First-principles data

reduced-density amorphous InGaZnO4 (ρ = 4.75 g cm⁻³), O atom (of a hydroxyl; neighbours Zn at 2.01 Å (which has 4 O), Ga at 2.15 Å (5 O), In at 2.30 Å (5 O); H at 0.993 Å; 0.99 Å from the defect) at interstitial H (charge +1; as a hydroxyl; nearest metals Zn at 2.5 Å, Ga at 2.6 Å, Zn at 2.6 Å, In at 2.6 Å and In at 2.8 Å); DFT-r2SCAN (remark: not checked against measurements; a learned potential made the glass; without the cell's charged background, about 0.2 eV higher per unit of positive charge; with the core hole its sign may differ); initial-state O 1s core-level binding energy shift relative to the O average in the defect-free film: 1.58 eV; ΔE_B(O 1s, initial state) with respect to the same site in the defect-free cell: 1.69 eV